{"formula": "surface reaction CH3OH_ads → CH3_ads + OH_ads on Mo(321) with a Cl precoverage of 7.2 × 10¹⁴ atoms/cm²", "case": "supercell area of 1.11 nm²", "xc": "r2SCAN+rVV10//rev-vdW-DF2", "remark": "the same calculation in rev-vdW-DF2 missed its lab check on clean surfaces' barriers; any barrier to entering the layer is left out", "transition-state energy relative to the gas-phase reactant [eV]": -0.20}